DFT results

Task: estimate the transition-state theory on optB88-vdW//r²SCAN+rVV10 result for the reaction O-H* + Hf(NMe2)4 → O-Hf(NMe2)3* + HNMe2 (Hf(NMe2)4 = tetrakis(dimethylamido)hafnium) at a full inhibitor layer of dichlorodimethylsilane (bound by SiMe2Cl2 + H* → SiC2H6Cl* + HCl; 2.8 per nm²), less one molecule per cell, on a-SiO2 (4.1 OH/nm²) (in-plane cell area 1.45 nm², pressure of the gas 10 Pa) (remark: not checked against measurements; one patch of a glass that a learned potential made; the slab has a lower form; with estimated vibrations).
Answer: −kB d ln k_des/d(1/T) of the gaseous product at 250 °C 0.55 eV and log10 of the desorption rate constant of the gaseous product in s⁻¹ at 250 °C 11.5